Simulation summary

monoclinic Ag2CO3 (applied [001]–[010] shear of +0.75%) was studied in vdW-DF, where its energy relative to the unstrained cell equals 0.056 meV/atom and its shear stress equals 0.165 GPa.
Within r2SCAN+D3(BJ), PdPtSn2S8 (space group P-1) (+3.6% biaxial strain in (100), no Poisson relaxation) is found to have an energy relative to the unstrained cell of 31.41 meV/atom and a mean in-plane stress, positive in tension of 6.271 GPa.